Relaxed structures from a DFT study of the P vacancy at the In core of the Lomer edge dislocation in InP (F-43m)

They can include metastable forms and reference structures, such as a clean host or a free molecule. Learned potentials proposed many of the starting structures, and made any amorphous part.

The defect in the dipole's cell (In280P279, charge +3), relaxed in r2SCAN:
559
Lattice="20.6708 -20.9767 -2.0937 20.6722 20.9767 2.0832 0 0 16.707" pbc="T T T"
In 20.705 -18.759 0.002
P 22.889 -17.276 -0.013
P 18.734 -17.204 -0.005
In 21.264 -12.776 -0.006
In 25.41 -12.813 -0.008
In 17.202 -12.637 -0.005
In 13.134 -12.449 -0.004
P 27.56 -11.354 -0.007
P 23.357 -11.278 -0.007
P 19.284 -11.203 -0.006
P 11.023 -11.096 -0.004
P 15.225 -11.082 -0.005
In 8.921 -6.957 -0.004
In 13.092 -6.917 -0.004
In 17.192 -6.83 -0.005
In 21.211 -6.751 -0.005
In 25.362 -6.742 -0.006
In 29.581 -6.653 -0.006
In 33.792 -6.655 -0.007
P 10.988 -5.551 -0.005
P 6.943 -5.414 -0.004
P 15.1 -5.42 -0.005
P 19.129 -5.231 -0.005
P 23.24 -5.231 -0.005
P 27.415 -5.179 -0.006
P 35.958 -5.182 -0.008
P 31.688 -5.064 -0.007
In 12.981 -1.507 -0.005
In 5.02 -1.319 -0.002
In 1.436 -0.81 0
In 16.441 -0.842 -0.004
In 20.521 -0.777 -0.005
In 8.87 -0.666 -0.031
In 24.705 -0.739 -0.006
In 38.657 -0.746 -0.01
In 28.976 -0.647 -0.007
In 34.404 -0.649 -0.009
In 10.917 -4.071 1.997
P 9.047 -2.349 1.951
P 6.537 3.521 2.029
P 20.218 -20.205 2.084
In 23.129 -15.792 2.078
In 18.999 -15.736 2.084
P 25.31 -14.355 2.061
P 21.119 -14.257 2.079
P 17.117 -14.07 2.084
In 19.296 -9.755 2.082
In 23.371 -9.772 2.082
In 27.551 -9.799 2.083
In 11.021 -9.699 2.083
In 15.209 -9.683 2.086
P 8.918 -8.329 2.093
P 13.107 -8.305 2.086
P 25.453 -8.264 2.082
P 17.267 -8.249 2.082
P 21.319 -8.229 2.083
P 29.62 -8.21 2.082
In 7.111 -3.982 2.057
In 15.008 -4.038 2.102
In 18.917 -3.778 2.088
In 23.029 -3.748 2.085
In 27.267 -3.667 2.083
In 36.099 -3.671 2.081
In 31.685 -3.514 2.082
P 16.791 -2.282 2.092
P 20.889 -2.226 2.087
P 25.052 -2.21 2.083
P 38.314 -2.211 2.082
P 29.364 -2.117 2.082
P 34.01 -2.116 2.081
In 13.594 2.021 2.131
In 4.23 2.154 2.114
In 17.864 2.193 2.099
In 22.032 2.214 2.085
In 26.116 2.25 2.083
In 37.284 2.254 2.08
In 29.924 2.76 2.08
In 33.476 2.762 2.08
P 11.105 3.256 2.097
P 15.612 3.622 2.085
P 19.878 3.727 2.086
P 24 3.77 2.083
P 27.818 4.074 2.081
P 35.583 4.078 2.08
P 31.7 4.475 2.08
In 8.954 8.024 2.09
In 13.108 8.028 2.091
In 17.324 8.173 2.085
In 21.464 8.206 2.083
In 25.512 8.326 2.081
In 29.587 8.523 2.08
P 11.028 9.609 2.087
P 15.168 9.629 2.086
P 19.372 9.708 2.084
P 23.443 9.781 2.082
P 27.488 9.877 2.08
In 25.522 14.148 2.081
In 17.335 14.227 2.085
In 21.476 14.2 2.083
P 19.457 15.735 2.084
P 23.555 15.714 2.083
P 12.932 -2.613 2.184
P 5.16 -2.41 2.217
In 8.695 2.083 2.173
In 13.046 -6.864 4.146
P 6.958 -5.392 4.149
P 10.97 -5.45 4.121
In 20.691 -18.758 4.175
P 22.855 -17.259 4.171
P 18.723 -17.201 4.173
In 21.263 -12.778 4.168
In 25.411 -12.829 4.16
In 17.203 -12.637 4.173
In 13.132 -12.447 4.173
P 27.555 -11.358 4.168
P 23.36 -11.286 4.164
P 19.284 -11.202 4.17
P 11.024 -11.091 4.174
P 15.225 -11.084 4.173
In 8.95 -6.915 4.172
In 17.194 -6.838 4.174
In 21.213 -6.755 4.174
In 25.363 -6.745 4.172
In 29.581 -6.656 4.172
In 33.793 -6.656 4.171
P 15.105 -5.435 4.186
P 19.132 -5.237 4.175
P 23.242 -5.234 4.173
P 27.416 -5.181 4.171
P 35.96 -5.181 4.17
P 31.688 -5.065 4.17
In 9.634 -1.21 4.19
In 12.37 -1.152 4.243
In 1.53 -0.781 4.184
In 5.691 -0.819 4.209
In 16.357 -0.849 4.189
In 20.502 -0.77 4.176
In 24.701 -0.738 4.172
In 38.681 -0.738 4.168
In 28.975 -0.647 4.17
In 34.41 -0.648 4.169
P 7.935 0.637 4.157
P 14.138 0.619 4.196
P 3.727 0.738 4.191
P 18.311 0.74 4.176
P 22.5 0.769 4.173
P 26.709 0.829 4.171
P 36.681 0.834 4.167
P 30.582 1.378 4.169
P 32.814 1.382 4.169
In 11.047 4.852 4.219
In 6.691 5.065 4.157
In 15.409 5.114 4.181
In 19.61 5.2 4.175
In 23.725 5.233 4.172
In 27.704 5.505 4.169
In 35.694 5.511 4.169
In 31.699 5.826 4.168
P 8.93 6.44 4.171
P 13.145 6.456 4.178
P 17.448 6.667 4.174
P 21.62 6.733 4.172
P 25.607 6.898 4.17
P 29.594 7.137 4.169
P 33.802 7.14 4.168
In 11.021 11.173 4.178
In 15.161 11.178 4.176
In 19.341 11.203 4.174
In 23.423 11.223 4.17
In 27.495 11.27 4.171
P 17.259 12.712 4.175
P 21.392 12.74 4.176
P 25.454 12.731 4.165
P 13.091 12.767 4.176
In 23.696 17.098 4.221
In 19.648 17.212 4.176
P 21.793 18.731 4.185
In 15.198 -9.666 6.25
P 13.1 -8.277 6.236
In 25.549 14.158 6.242
P 20.22 -20.206 6.261
In 23.115 -15.782 6.261
In 18.992 -15.734 6.262
P 25.282 -14.326 6.26
P 21.106 -14.249 6.26
P 17.111 -14.065 6.265
In 19.298 -9.758 6.26
In 23.377 -9.786 6.26
In 27.549 -9.806 6.26
In 11.026 -9.686 6.258
P 8.926 -8.313 6.257
P 17.27 -8.252 6.262
P 25.454 -8.268 6.26
P 21.326 -8.238 6.26
P 29.619 -8.215 6.259
In 11.011 -4.113 6.262
In 7.06 -4.016 6.267
In 14.993 -4.006 6.268
In 18.92 -3.775 6.263
In 23.031 -3.747 6.26
In 27.269 -3.667 6.259
In 36.112 -3.667 6.257
In 31.689 -3.513 6.258
P 9.059 -2.562 6.263
P 12.97 -2.577 6.264
P 5.252 -2.283 6.27
P 16.807 -2.283 6.268
P 20.894 -2.225 6.261
P 25.055 -2.21 6.26
P 38.331 -2.209 6.256
P 29.367 -2.117 6.258
P 34.017 -2.117 6.257
In 8.53 2.042 6.279
In 13.567 2.029 6.28
In 4.204 2.192 6.279
In 17.856 2.188 6.265
In 22.028 2.214 6.261
In 26.114 2.25 6.26
In 37.278 2.255 6.257
In 29.923 2.76 6.257
In 33.473 2.763 6.258
P 11.037 3.214 6.268
P 6.465 3.603 6.262
P 15.604 3.619 6.264
P 19.872 3.723 6.261
P 23.998 3.769 6.26
P 27.817 4.074 6.258
P 35.578 4.079 6.257
P 31.697 4.476 6.258
In 8.945 8.015 6.268
In 13.107 8.023 6.271
In 17.324 8.173 6.263
In 21.463 8.206 6.261
In 25.513 8.326 6.259
In 29.589 8.526 6.257
P 11.023 9.602 6.264
P 15.166 9.628 6.264
P 19.372 9.708 6.263
P 23.444 9.78 6.257
P 27.488 9.877 6.26
In 17.338 14.229 6.265
In 21.473 14.193 6.277
P 19.461 15.736 6.268
P 23.557 15.692 6.311
In 20.692 -18.758 8.347
P 22.855 -17.259 8.35
P 18.723 -17.203 8.349
In 17.191 -12.622 8.349
In 13.133 -12.44 8.349
P 11.026 -11.081 8.349
P 15.215 -11.061 8.348
In 8.951 -6.918 8.349
In 13.089 -6.906 8.348
In 17.195 -6.83 8.348
In 21.217 -6.756 8.347
In 25.365 -6.744 8.347
In 29.583 -6.655 8.346
In 33.798 -6.654 8.345
P 11.014 -5.523 8.346
P 6.931 -5.435 8.347
P 15.111 -5.429 8.349
P 19.139 -5.238 8.348
P 23.245 -5.234 8.348
P 27.418 -5.181 8.346
P 35.966 -5.18 8.345
P 31.692 -5.064 8.346
In 9.667 -1.197 8.344
In 12.404 -1.215 8.348
In 16.346 -0.839 8.35
In 20.498 -0.77 8.348
In 24.7 -0.738 8.348
In 38.687 -0.737 8.344
In 28.975 -0.648 8.346
In 34.412 -0.647 8.345
P 18.31 0.74 8.349
P 22.498 0.768 8.348
P 26.709 0.828 8.347
P 36.682 0.832 8.344
P 30.581 1.378 8.345
P 32.813 1.381 8.345
In 19.608 5.198 8.35
In 23.725 5.234 8.348
In 27.705 5.507 8.346
In 35.689 5.513 8.345
In 31.698 5.828 8.346
P 17.445 6.664 8.349
P 21.619 6.732 8.349
P 25.607 6.898 8.348
P 29.594 7.14 8.347
P 33.799 7.144 8.346
In 23.434 11.228 8.341
In 27.504 11.283 8.343
P 25.462 12.739 8.333
In 21.261 -12.778 8.352
In 25.411 -12.831 8.363
P 27.555 -11.359 8.352
P 23.36 -11.288 8.356
P 19.283 -11.201 8.351
In 1.55 -0.763 8.354
In 5.72 -0.84 8.353
P 7.939 0.626 8.355
P 14.123 0.617 8.351
P 3.749 0.733 8.354
In 11.03 4.823 8.355
In 6.66 5.109 8.355
In 15.403 5.115 8.351
P 8.924 6.44 8.354
P 13.131 6.444 8.352
In 11.019 11.168 8.353
In 15.163 11.178 8.353
In 19.343 11.202 8.355
P 17.261 12.712 8.353
P 21.395 12.735 8.364
P 13.09 12.765 8.352
In 19.679 17.228 8.351
In 23.799 17.21 8.357
P 21.82 18.75 8.354
P 20.219 -20.206 10.437
In 23.13 -15.791 10.443
In 18.998 -15.733 10.434
P 21.119 -14.256 10.442
P 17.115 -14.066 10.434
In 19.296 -9.755 10.438
In 23.371 -9.772 10.437
In 27.552 -9.799 10.436
In 11.026 -9.687 10.44
In 15.198 -9.667 10.447
P 8.926 -8.314 10.44
P 17.268 -8.25 10.437
P 25.454 -8.264 10.437
P 21.32 -8.23 10.438
P 29.621 -8.21 10.435
In 11.013 -4.114 10.431
In 7.059 -4.018 10.429
In 14.993 -4.006 10.43
In 18.92 -3.774 10.434
In 23.031 -3.746 10.435
In 27.269 -3.666 10.434
In 36.112 -3.667 10.433
In 31.69 -3.513 10.434
P 9.059 -2.566 10.421
P 12.971 -2.576 10.433
P 5.251 -2.284 10.436
P 16.806 -2.283 10.431
P 20.894 -2.225 10.436
P 25.055 -2.21 10.435
P 38.331 -2.209 10.432
P 29.367 -2.117 10.434
P 34.018 -2.117 10.433
In 8.529 2.039 10.435
In 13.566 2.028 10.423
In 4.204 2.191 10.43
In 17.855 2.188 10.433
In 22.028 2.213 10.435
In 26.114 2.25 10.435
In 37.278 2.254 10.431
In 29.923 2.759 10.434
In 33.473 2.762 10.433
P 11.037 3.212 10.439
P 6.465 3.601 10.446
P 15.603 3.619 10.437
P 19.872 3.722 10.437
P 23.998 3.768 10.436
P 27.817 4.073 10.434
P 35.578 4.079 10.433
P 31.697 4.475 10.433
In 8.945 8.013 10.441
In 13.105 8.02 10.435
In 17.322 8.169 10.437
In 21.471 8.21 10.435
In 25.519 8.332 10.434
In 29.593 8.533 10.433
P 11.023 9.601 10.442
P 15.166 9.625 10.439
P 19.371 9.7 10.438
P 23.451 9.787 10.434
P 27.494 9.886 10.433
In 25.524 14.14 10.433
In 17.347 14.234 10.438
In 21.503 14.23 10.437
P 19.47 15.744 10.438
P 23.587 15.743 10.436
P 25.314 -14.36 10.46
P 13.101 -8.279 10.458
In 20.705 -18.757 12.517
P 22.891 -17.277 12.533
P 18.734 -17.202 12.524
In 21.264 -12.775 12.527
In 25.41 -12.814 12.527
In 17.204 -12.637 12.525
In 13.133 -12.447 12.526
P 27.56 -11.354 12.525
P 23.358 -11.278 12.526
P 19.284 -11.201 12.528
P 11.024 -11.091 12.525
P 15.226 -11.085 12.525
In 8.95 -6.917 12.525
In 13.049 -6.867 12.549
In 17.193 -6.836 12.525
In 21.211 -6.751 12.525
In 25.363 -6.742 12.524
In 29.582 -6.653 12.523
In 33.794 -6.655 12.521
P 6.956 -5.398 12.543
P 15.104 -5.434 12.513
P 19.129 -5.235 12.523
P 23.242 -5.232 12.524
P 27.417 -5.179 12.523
P 35.961 -5.181 12.52
P 31.689 -5.064 12.522
In 9.629 -1.217 12.495
In 12.366 -1.15 12.453
In 1.532 -0.78 12.523
In 5.696 -0.819 12.496
In 16.355 -0.847 12.51
In 20.501 -0.77 12.522
In 24.701 -0.739 12.523
In 38.681 -0.738 12.519
In 28.975 -0.648 12.523
In 34.41 -0.648 12.521
P 14.135 0.619 12.508
P 3.729 0.736 12.519
P 18.31 0.739 12.522
P 22.499 0.768 12.524
P 26.709 0.828 12.524
P 36.681 0.834 12.52
P 30.582 1.378 12.522
P 32.814 1.381 12.521
In 11.044 4.843 12.495
In 15.408 5.112 12.521
In 19.611 5.201 12.522
In 23.726 5.234 12.523
In 27.706 5.508 12.521
In 35.693 5.513 12.52
In 31.7 5.828 12.52
P 8.93 6.436 12.537
P 13.143 6.451 12.528
P 17.447 6.664 12.527
P 21.622 6.735 12.523
P 25.608 6.899 12.52
P 29.596 7.141 12.52
P 33.802 7.144 12.519
In 11.022 11.173 12.526
In 15.163 11.179 12.525
In 19.343 11.202 12.52
In 23.433 11.227 12.527
In 27.504 11.282 12.523
P 17.261 12.712 12.524
P 21.395 12.735 12.509
P 25.46 12.737 12.531
P 13.093 12.767 12.527
In 19.679 17.228 12.524
In 23.799 17.21 12.515
P 21.821 18.75 12.519
P 10.972 -5.456 12.569
P 7.935 0.635 12.555
In 6.695 5.055 12.557
P 12.93 -2.612 14.512
P 5.159 -2.41 14.487
P 20.183 -20.188 14.613
In 23.134 -15.786 14.613
In 19.002 -15.736 14.614
P 21.121 -14.257 14.613
P 25.303 -14.336 14.613
P 17.119 -14.071 14.614
In 19.296 -9.754 14.615
In 23.372 -9.77 14.613
In 27.552 -9.797 14.612
In 11.021 -9.699 14.616
In 15.209 -9.683 14.612
P 8.918 -8.329 14.606
P 13.107 -8.305 14.612
P 25.454 -8.263 14.613
P 17.267 -8.249 14.616
P 21.319 -8.228 14.614
P 29.621 -8.209 14.612
In 7.106 -3.99 14.635
In 15.007 -4.037 14.596
In 18.916 -3.776 14.611
In 23.029 -3.747 14.612
In 27.267 -3.666 14.612
In 36.099 -3.671 14.609
In 31.685 -3.513 14.611
P 16.79 -2.281 14.608
P 20.888 -2.226 14.61
P 25.052 -2.21 14.612
P 38.314 -2.212 14.606
P 29.365 -2.117 14.612
P 34.011 -2.116 14.61
In 8.692 2.022 14.593
In 13.586 2.024 14.572
In 4.235 2.157 14.595
In 17.863 2.194 14.6
In 22.032 2.214 14.61
In 26.116 2.25 14.611
In 37.284 2.255 14.607
In 29.925 2.761 14.609
In 33.477 2.762 14.609
P 11.101 3.244 14.614
P 15.61 3.62 14.616
P 19.878 3.727 14.611
P 24.001 3.77 14.612
P 27.818 4.074 14.609
P 35.583 4.079 14.608
P 31.701 4.476 14.609
In 8.955 8.023 14.616
In 13.109 8.027 14.612
In 17.325 8.173 14.613
In 21.464 8.206 14.613
In 25.514 8.326 14.61
In 29.59 8.526 14.61
P 11.028 9.609 14.616
P 15.169 9.629 14.615
P 19.373 9.708 14.612
P 23.444 9.78 14.613
P 27.489 9.878 14.607
In 17.338 14.229 14.612
In 21.473 14.193 14.596
In 25.546 14.155 14.623
P 19.461 15.736 14.607
P 23.556 15.691 14.56
In 10.923 -4.081 14.692
P 9.049 -2.371 14.725
P 6.547 3.506 14.682
P 3.689 0.747 16.707
P 14.142 0.667 16.704
P 18.346 0.77 16.703
P 22.507 0.773 16.701
P 26.711 0.829 16.701
P 36.671 0.839 16.697
P 30.581 1.379 16.698
P 32.813 1.383 16.698
In 11.054 4.859 16.703
In 6.685 5.105 16.703
In 15.409 5.116 16.703
In 19.61 5.198 16.702
In 23.725 5.233 16.701
In 27.704 5.505 16.699
In 35.695 5.51 16.698
In 31.7 5.826 16.698
P 8.937 6.448 16.706
P 13.148 6.46 16.705
P 17.449 6.666 16.703
P 21.619 6.732 16.701
P 25.607 6.898 16.699
P 29.595 7.137 16.697
P 33.803 7.14 16.697
In 11.022 11.175 16.705
In 15.162 11.179 16.703
In 19.341 11.203 16.701
In 23.423 11.223 16.7
In 27.495 11.27 16.696
P 17.259 12.713 16.702
P 21.392 12.74 16.697
P 25.454 12.731 16.702
P 13.092 12.768 16.704
In 23.696 17.098 16.651
In 19.648 17.212 16.699
P 21.793 18.73 16.688
